Simulation summary

[HSE06-D3(BJ)//r²SCAN+rVV10] α-cristobalite SiO₂(101) with a single-silanol surface concentration of 4.9 × 10¹⁴ cm⁻², reaction O-SiH3* + AcOH → O-SiH2(OAc)* + H2 (co-reactant's ligand exchange; following O-H* + SiH3(NiPr2) → O-SiH3* + HNiPr2; the grafted Si is bonded to one O of the surface), simulation box cross-sectional area: 1.63 nm2 (remark: not checked against measurements): E(pre-reaction complex) − E(surface) − E(gas-phase reactant) = -0.85 eV, net energy change from isolated reactants to isolated products = -1.02 eV, ΔE_rxn (separated reactants → separated products, best site found) = -1.29 eV, reaction energy from isolated reactants to adsorbed products (before desorption) = -1.06 eV, ΔE_des (gaseous product) = 0.05 eV
[RPBE//r²SCAN+rVV10] clean GaAs(110), strained by +1.5% in its plane, reaction Ga(CH3)3(g) → Ga(CH3)2* + CH3* (dissociative adsorption; Ga(CH3)2 goes to the As atom and CH3 to the Ga atom) at two bonded surface atoms (bare Ga and bare As), 1.39 nm² cell (remark: not checked against measurements): adsorption energy before reaction, E(adsorbed) − E(separated) = 0.18 eV, energy of reaction, from isolated reactants to product = -0.14 eV
[HSE06-D3(BJ)//r²SCAN+rVV10] bare MgO(100), etch step CF4(g) → CF3 (on 1 Mg and 1 O) + F (on 1 Mg), with the surface's Mg-O parted (CF4 breaking its C-F bond), 1.41 nm² cell (remark: not checked against measurements): E_ads = E(surface + reactant) − E(surface) − E(reactant) = -0.23 eV, ΔE_rxn from isolated reactants to product = -0.52 eV
[ωB97M-V//r²SCAN+rVV10] H-covered Ge(001)-2×1, reaction AsH3(g) + H* → AsH2* + H2(g) (exchange with a surface group; the two bonds swap partners) at a surface Ge atom, 2.56 nm² cell (remark: not checked against measurements): adsorption energy before reaction, E(adsorbed) − E(separated) = -0.27 eV, E(separated products) − E(separated reactants) = -0.45 eV, reaction energy from separated reactants to adsorbed products, before desorption = -0.49 eV, energy required to desorb the gaseous product = 0.04 eV
[HSE06-D3(BJ)//r²SCAN+rVV10] NH₂/NH-terminated a-Si₃N₄ (4.3 NH₂ nm⁻², 4.3 NH nm⁻²), etch step (*N)Si(OH)3 + H2O(g) → *NH + Si(OH)4(g) (H2O breaking the last Si-N back bond, with a neighbouring group of the surface as the proton's relay; once the site has reacted with 2 H2O), Si site with initial Si-O bond lengths of 1.63, 1.64 and 1.64 Å and Si-N of 1.71 Å, cleavage of the 1.71 Å bond, 1.16 nm² surface cell (remark: not checked against measurements; one patch of a glass that a learned potential made; one site of one small amorphous model; the surface is metastable, as it has a lower form): E_ads = E(surface + reactant) − E(surface) − E(reactant) = -0.61 eV, reaction energy ΔE at the most favourable site found (isolated reactants to isolated products) = 0.66 eV
[RPBE//r²SCAN+rVV10] chlorine-passivated Si(100)-2×1 surface with one chlorine atom on each dimer atom, etch step (*Si)2(*SiCl)SnCl + Cl2(g) → (*Si)2SnCl2 + *SiCl2 (Cl2 breaking the Sn-Si dimer bond; Sn in place of the reacting Si atom), simulation box with 1.18 nm² in-plane area (remark: not checked against measurements): E_ads = E(surface + reactant) − E(surface) − E(reactant) = 0.13 eV, reaction energy at the most favourable site found (product relative to separated reactants) = -0.46 eV
[rev-vdW-DF2//r²SCAN+rVV10] Si₀.₅Ge₀.₅(100)-(2×1) surface, each dimer atom capped by one Cl, etch step H(g) → H (on the site's own Si), with the surface's Si-Ge parted (the first reaction of H• near the Si-Ge back bond of (*Ge)(*GeCl)(*Si)SiCl), periodic surface cell, 1.22 nm² in area (remark: not checked against measurements; one random arrangement of the alloy): E_ads of the reactant prior to reaction (more negative = stronger binding) = -0.07 eV, reaction energy referenced to the separated reactants = -1.47 eV
[rev-vdW-DF2//r²SCAN+rVV10] hydroxylated monoclinic HfO₂(-111) surface with terminal and bridging OH densities of 2.3 and 2.3 nm⁻², respectively, reaction O-AlMe(OiPr)* + H2O → O-Al(OH)(OiPr)* + CH4 (co-reactant's ligand exchange; following O-H* + AlMe2(OiPr) → O-AlMe(OiPr)* + CH4; the grafted Al is bonded to one O and one OH of the surface), slab model with a 1.31 nm² lateral cell (remark: not checked against measurements): adsorption energy before reaction, E(adsorbed) − E(separated) = -1.24 eV, E(separated products) − E(separated reactants) = -1.34 eV, reaction energy from separated reactants to adsorbed products, before desorption = -1.57 eV, energy required to desorb the gaseous product = 0.23 eV
[HSE06-D3(BJ)//r²SCAN+rVV10] hydroxylated (0001) surface of wurtzite-type ZnO, bearing 5.6 bridging OH groups per square nanometre, reaction O-H* + Zn(iPr)2 → O-Zn(iPr)* + C3H8 (first ligand exchange), slab model with a 1.08 nm² lateral cell (remark: not checked against measurements; the polar slab has an unscreened field): adsorption energy before reaction, E(adsorbed) − E(separated) = -1.39 eV, E(separated products) − E(separated reactants) = -1.71 eV, reaction energy from separated reactants to adsorbed products, before desorption = -2.17 eV, energy required to desorb the gaseous product = 0.46 eV
[r²SCAN+rVV10] InN (000-1) face covered with adsorbed hydrogen, reaction GaCH3(g) + H* → GaH(CH3)* (insertion in a surface bond) at a surface N atom, H on 3 of every 4 surface atoms, 1.30 nm² slab cell (remark: not checked against measurements): adsorption energy before reaction, E(adsorbed) − E(separated) = -1.65 eV, energy of reaction, from isolated reactants to product = -1.51 eV
[RPBE//r²SCAN+rVV10] ZrO₂(001) (monoclinic phase, bare surface), etch step CCl4(g) → CCl3 (near the surface, with no covalent bond to it) + Cl (on 2 Zr), where the CCl3 is held as a cation (CCl4 breaking its C-Cl bond), periodic surface cell, 1.07 nm² in area (remark: not checked against measurements; the surface is metastable, as it has a lower form): E_ads of the reactant prior to reaction (more negative = stronger binding) = 0.36 eV, reaction energy referenced to the separated reactants = 1.12 eV